Cu$_{2}$SiSe$_{3}$ (space group Cc) by DFT (PBE) -> ΔE$_{f}$ -0.28 eV atom⁻¹
Sr$_{3}$Ga$_{2}$F$_{8}$ (space group I4/mmm) by r2SCAN+rVV10 -> ΔE$_{f}$ -3.46 eV atom⁻¹